The reaction Hf(NO3)4 → Hf(NO3)3* + NO3* at a full inhibitor layer of aniline (bound by aniline + OH* → C6H6N* + H2O; 4.2 per nm²), less one molecule per cell, on a-HfO2 with a surface OH coverage of 6.7 per nm² (1.19 nm² cell) was studied in rev-vdW-DF2//r2SCAN+rVV10 (remark: not checked against measurements; from a constrained structure, not a true saddle; one patch of a glass that a learned potential made), where its energy of the transition state with respect to the separated reactants equals 0.18 eV, its activation barrier from the adsorbed state equals 0.79 eV and its ΔE_TS, inhibited minus uninhibited surface, each at its best site equals 1.93 eV.
Within optB88-vdW//r2SCAN+rVV10, RuO4 adsorbed on a full inhibitor layer of hexafluoroacetylacetone (enol) (bound by Hhfac → C5HO2F6* + ½ H2; 2.8 per nm²), less one molecule per cell, on pristine (100) surface of TiN (1.78 nm² cell) (remark: not checked against measurements; its electronic state is in doubt) is found to have a non-dissociative adsorption energy (negative if bound) of -6.69 eV.
The reaction Ru(PhEt)(Et-chd) → Ru(PhEt)* + Et-chd (with further changes of bonds; Ru(PhEt)(Et-chd) = (1-ethyl-1,4-cyclohexadiene)(ethylbenzene)ruthenium) on (101) face of α-cristobalite (SiO2) bearing 4.9 silicon–hydrogen bonds per square nanometer (1.63 nm² cell) was studied in rev-vdW-DF2//r2SCAN+rVV10 (remark: not checked against measurements; other bonds change too), where its ΔE_rxn (separated reactants → separated products) equals 1.12 eV.
Within transition-state theory on rev-vdW-DF2//r2SCAN+rVV10, the reaction MoOCl4 → MoOCl3* + Cl* on Ru(0001), with a full layer of H in fcc hollows (1.01 nm² cell, gas at 10 Pa) (remark: this method missed its lab check on sticking probabilities; another reaction may be faster; crowded by its periodic images; the adsorbed molecule is an ion; the saddle may be that of another motion) is found to have an Arrhenius activation energy at 250 °C, relative to the adsorbed state of 0.72 eV, a log10 of the rate constant from the adsorbed state in s⁻¹ at 250 °C of 5.6 and a log10 of forward reaction events per site per second at 250 °C, disregarding the reverse reaction of 0.0.